Compound, Symmetry, Case, Theory, Remark, Migration energy for three-dimensional diffusion [eV], "Peak energy of the highest impurity–vacancy exchange step, measured from the most strongly bound impurity–vacancy pair [eV]"
cubic HfN, Fm-3m, "vanadium diffusion by exchange with a vacancy, substitutional on the Hf site, paired with V_Hf", optB86b-vdW on r²SCAN geometries, not checked against measurements; activation energies built on it missed their lab check, 3.77, 3.25